{"formula": "InGa3Te2Se2", "sg": "Cm", "xc": "MS0", "harmonic mean of the directional hole effective masses [mₑ]": 0.308}
{"formula": "CaCo2SiP", "sg": "I4mm", "xc": "PBEsol", "formation energy [eV/atom]": -0.84}
{"formula": "PtSi4P4", "sg": "P1", "xc": "HSE06", "formation energy [eV/atom]": -0.32}
{"formula": "Mg4CdHgZn2Se8", "sg": "Pm", "xc": "r²SCAN", "formation energy [eV/atom]": -1.05}
{"formula": "Ca2AlF8(100) surface", "sg": "C2/m", "case": "8.8 Å slab", "xc": "mBEEF", "WF [eV]": 8.25}
{"formula": "Fe6CoPt2Ni", "sg": "P4mm", "xc": "PBEsol", "DOS within ~0.4 eV of EF [states/eV per atom]": 0.912, "spin polarization near EF [%]": -37.90, "highest spin magnetic moment among all atomic sites [μB]": 2.953}
{"formula": "WSi", "sg": "P4/nmm", "case": "(001) surface, 11.2 Å film", "xc": "HISS", "WF [eV]": 4.23}
{"formula": "MgSnZn2O4(010) surface", "sg": "Cm", "case": "8.4 Å slab", "xc": "PBEsol", "surface energy per unit area [J/m²]": 0.53}
{"formula": "MgSnO2", "sg": "Fmm2", "xc": "HSE06+D3(BJ)", "computed largest Eg near the Fermi energy [eV]": 3.753, "computed ε(lowest unoccupied) − ε(highest occupied) [eV]": 3.753}
{"formula": "Hf3Cu6Ga5", "sg": "C2/m", "case": "neutral v_Cu (6-fold site), cell size N_atoms = 28", "xc": "r²SCAN", "DOS within ~0.4 eV of EF [states/eV per atom]": 0.344}
{"formula": "Cu9GaAl2", "sg": "P4/mmm", "case": "Pb_Al, substituted fraction x = 1/8", "xc": "optPBE-vdW", "remark": "doubtful: it includes the strain energy of another functional's geometry", "ΔE_sub [eV]": 2.17}
{"formula": "Ca2PtP", "sg": "Amm2", "xc": "PBEsol", "DOS within ~0.2 eV of EF [states/eV per atom]": 0.587, "mean magnitude of the group velocity on the Fermi surface [10⁵ m/s]": 2.955, "modulus of rigidity (Hill average) [GPa]": 29.54, "Hill Young's modulus EH [GPa]": 76.60, "Poisson's ratio (Voigt–Reuss–Hill average)": 0.296, "speed of sound (longitudinal, polycrystalline) [km/s]": 4.240}
{"formula": "MgCu2In", "sg": "P63/mmc", "case": "neutral Mg-on-Cu antisite, 32-atom cell, from the pure elements", "xc": "OFR2", "remark": "doubtful: it includes the strain energy of another functional's geometry", "defect formation enthalpy ΔHf [eV]": 0.36}
{"formula": "Ba4SrGaAl5", "sg": "P-6m2", "case": "neutral v_Ba (14-fold site), cell size N_atoms = 33", "xc": "HSE06", "DOS within ~0.4 eV of EF [states/eV per atom]": 0.612}
{"formula": "CdSb2(0001) surface", "sg": "P-3m1", "case": "21.9 Å slab", "xc": "r²SCAN+D4", "computed energy gap [eV]": 0.00}
{"formula": "W3Mo5", "sg": "Im-3m", "case": "neutral v_Mo (next to 8 Mo), cell size N_atoms = 32", "xc": "r²SCAN", "DOS within ~0.4 eV of EF [states/eV per atom]": 0.529}